DFT results

When cubic La3SnO [Pm-3m] (-0.8% biaxial strain in the (001) plane) is calculated with r2SCAN, the mass density is 7.140 g cm⁻³, the average nearest-neighbor distance is 2.725 Å, the shortest La–neighbor distance in the first coordination shell is 2.510 Å, the maximum distance from La to its first-shell neighbors is 2.544 Å and the perpendicular strain ε⊥ along the (001) normal is 0.548 %.
We ran TM on rhombohedral BaAuZnIn [R3m] and found that its electronic density of states near the Fermi level (within about 0.2 eV) is 0.782 states/eV per atom and its average Fermi velocity is 3.849 10⁵ m/s.
Experiment gives SnS2 (P-3m1) a formation enthalpy of -153.5 kJ/mol, or -0.5303 eV/atom (298 K). When SnS2 [R-3m] is calculated with r²SCAN+D3(BJ), the enthalpy of formation is -0.60 eV per atom.
We ran GAM on tetragonal NaPN2 [I-42d] (on the lattice of CuPN2) and found that its ε(0) is 7.7.